Calculated properties

[GGA-PBE] cubic BaAu in Fm-3m, no. 225, (100) surface: work function = 2.53 eV
[r²SCAN] tetragonal CsBr2F in P4/mmm, no. 123: net magnetic moment = 0.00 μB/atom
[r²SCAN] cubic YPt in Pm-3m, no. 221: net magnetic moment = 0.00 μB/atom
[r2SCAN+rVV10] orthorhombic MgH2F4 in Pmn2_1, no. 31: volume = 9.2 Å³/atom
[VASP (PBE)] NV⁻ centre with side-site C in (+2, +2, −1)%-strained 3C-SiC: zero-field splitting D = 1326 MHz, rhombic splitting E = 530 MHz, contact coupling a of ¹³C at C1 = 40.4 MHz
[VASP (PBEsol)] GaAs, doped with 10^20.7 cm⁻³ Zn, grown at 900 °C with anion share 0.6 (remark: in holes, at the solubility limit): log10 of the doping limit per cm³ = 20.80
[B3LYP-D3(BJ) energies with OrbMol vibrations in transition-state theory and a hole-coating simulation] SiMe(tBu)2(OMe), 350 °C: log10 of the slower surface's coated share = -4.68
[our DFT code (PBE-D3)] Zn-ZIF with Cl at the 2-position and H at the 4- and 5-positions of the linker: stiffness under even strain = 8.96 GPa, static permittivity = 2.08, density = 1.07 g/cm³
[GGA-PBE] α-Th: formation energy = 0.00 eV/atom
[r²SCAN] hexagonal ZrAl2C2 in P6_3/mmc, no. 194: formation energy = -0.43 eV/atom
[r²SCAN] Heusler LuPt2In: formation energy = -1.02 eV/atom
[r²SCAN] cubic LiYPd2 in Fm-3m, no. 225, (211) surface: work function = 3.31 eV
[r²SCAN] orthorhombic TaO(AsO4) in Pnma, no. 62: volume = 15.8 Å³/atom
[GGA-PBE] HO-Si(O)-NH-Si-NH2 dimer configuration at an applied strain of −1%: strain and crowding energy = 0.56 eV per dimer, ionisation energy = 3.50 eV
[r²SCAN] rhombohedral ScAl(BO3)2 in R-3, no. 148: calculated least direct gap = 5.20 eV
[our DFT code (PBEsol)] Si: silicon with 1 Pd and 2 H added, and 1 Si removed, in charge state −1, structure c9ffad: energy from the start = -1.82 eV